Calculated properties

formula & symmetry & case & theory & remark & result \\
\hline
Si-terminated NbSi₂(101̄2) with 9.8 Si per nm² preadsorbed plus adsorbed atomic Nb & - & A = 1.53 nm² & rev-vdW-DF2 & this method missed its lab check on clean surfaces; the surface itself rearranges & formation energy with solid elemental Nb as reference -0.92 eV; adsorption energy relative to that on the clean surface (positive = destabilized) -1.22 eV \\
clean Ge(100)-p(2×2) buckled-dimer surface after addition of 3.1 O atoms per nm² & - & recoil ejection of O from the surface, momentum imparted along the outward normal to O lying 0.13 Å below the uppermost atom and held to the surface by 2 O-Ge bonds, 1.28 nm² surface cell at 0 K & PBEsol on r2SCAN geometries & the same calculation in r2SCAN missed its lab check on differences between elements' cohesive energies & unrelaxed binding energy of O (cost of removal as a neutral atom, all atoms fixed) 7.24 eV \\
bilayer of a-HfO₂ on top of a-In₃GaZn₂O₈ & - & O atom (bonded to 1 H at 0.96 Å, 1 Zn at 2.14 Å and 2 Hf at 2.15 to 2.76 Å; bonded to the added H; 1.0 Å into the amorphous HfO2 from the interface) at interstitial H (charge +1; 0.2 Å into the amorphous HfO2 from the interface) in a stack & HSE06 ΔSCF & atoms' shifts narrowly missed their lab check; one small model of the interface & O 1s core-electron binding energy shift (ΔCEBE), zeroed at the interior average of the amorphous HfO₂ film without the defect 1.92 eV \\
cubic Al2 Pt1 & Fm3̄m & fluorite structure, equibiaxial tensile strain in the (111) plane, relaxed along the plane normal & r²SCAN & past the first instability in r2SCAN & true stress averaged over the two in-plane directions at ε_biax = 20% 24.5 GPa; true stress averaged over the two in-plane directions at ε_biax = 22% 24.0 GPa \\
cubic Hf1 N1 & Fm3̄m & free-standing [100] nanowire (d = 1.02 nm), wire stoichiometry Hf₁₆N₁₆, 32 atoms in the 1D unit cell & PBEsol on rescaled r2SCAN geometries & not checked against measurements & energy per atom relative to the bulk crystal at 0 K 0.608 eV per atom; effective surface energy γ_eff at 0 K (excess energy per nominal area) 2.18 J/m^2 \\
alpha-cristobalite SiO₂ (101) surface carrying 4.9 × 10¹⁴ single silanols/cm² & - & band of the symmetric C-H stretch of CH3 bonded to N (4 modes per cell) at the reacting site after the step Hf-O-H* + SiH(NMe2)3 → Hf-O-SiH(NMe2)2* + HNMe2 (earlier: HfCl4 binds at O-H and loses Cl as HCl, then H2O replaces the grafted group's Cl with OH, releasing HCl (three times)), simulation cell of 1.6 nm² & r2SCAN+rVV10 & such values missed their lab check in r2SCAN+rVV10; the product may have lower forms & harmonic vibrational frequency of the band's lowest mode 2960 1/cm; harmonic wavenumber of the highest mode in the band 2984 1/cm \\
first transition state in the aqueous cleavage of the Si-O bond of Si((CH2)3NH2)(OH)2-OSiH3 (a cluster model of a low-k film or a silane's monolayer) by H3PO4 & - & 3 further explicit waters, etchant at 1 mol/L, associative path; at this point: Si-O forms & ωB97M-V/SMD//B3LYP-D4 & - & WBI of the Si–O bond to the leaving group 0.61; net atomic charge of the silicon centre from intrinsic atomic orbitals 1.77 e; net atomic charge of the leaving O from IAO population analysis -1.03 e; WBI of the forming Si–O bond 0.30 \\
NH₃ adsorbed on the (321) face of molybdenum already covered with 2.4 cyclopentadienyl ligands per square nanometer & - & A = 1.67 nm² & optB88-vdW//rev-vdW-DF2 & the same calculation in rev-vdW-DF2 missed its lab check on clean surfaces; the layer has a lower arrangement that the search missed & energy of adsorption (negative = exothermic) -0.70 eV \\
amorphous gallium zinc oxide with an atomic Ga:Zn ratio of 1:5 & - & O atom (bonded to 4 Zn; 3.50 Å from the defect) at interstitial H (charge -1; as H on metal; nearest metals Zn at 1.7 Å, Zn at 1.7 Å, Zn at 2.2 Å, Zn at 2.8 Å and Zn at 3.4 Å) & HSE06 on r2SCAN geometries & such values missed their lab check; a learned potential made the glass; usually not the lowest form at this charge & nuclear quadrupole coupling constant C_Q of ¹⁷O -1.58 MHz \\
reaction Ni(acac)2(g) + 6 HCOOH(g) → Ni(s) + 16 CO(g) + 13 H2(g) & - & acac: acetylacetonate & RPBE//rev-vdW-DF2 & this method missed its lab check, putting depositions too far uphill & ΔE_elec of reaction 17.82 eV; reaction Gibbs energy at 200 °C with all gaseous species at partial pressures of 1 bar -0.37 eV; reaction Gibbs energy at 300 °C with all gaseous species at partial pressures of 1 bar -3.43 eV; reaction Gibbs energy at 400 °C with all gaseous species at partial pressures of 1 bar -6.51 eV \\
cubic Cu & Fm3̄m & unsupported 1.14-nm-thick nanosheet with (110) faces, made, thickness: 9 atomic layers, top-side adsorbate: ordered H at 5.5 atoms/nm², temperature: 300 K, transport direction: [11̄0], partitioning: atomic-sphere projection & r²SCAN & - & ballistic conductance projected onto layer 6 from the top, normalized to the total 11.6 %; ballistic conductance projected onto layer 7 from the top, normalized to the total 10.9 %; ballistic conductance projected onto layer 8 from the top, normalized to the total 11.1 %; ballistic conductance projected onto layer 9 from the top, normalized to the total 10.0 % \\
surface obtained by adding 8.5 F atoms per nm² to pristine Si(100) with tilted dimers in p(2×2) order & - & one impact of a neutral 25 eV Ar atom, normal incidence, aimed 0.1 Å from the highest Si atom, on a line passing 0.78 Å from an F 1.4 Å above the top and 0.10 Å from an Si at the top, slab at 0 K, depths below the host's highest atom, negative above it & r2SCAN molecular dynamics & one trajectory, not a mean & kinetic energy of the substrate at t = 1.2 fs 0.00 eV; kinetic energy of the substrate at t = 7.1 fs 0.00 eV; kinetic energy of the substrate at t = 13 fs 0.07 eV; kinetic energy of the substrate at t = 20.4 fs 3.85 eV; kinetic energy of the substrate at t = 30.6 fs 14.21 eV; kinetic energy of the substrate at t = 52.7 fs 15.95 eV \\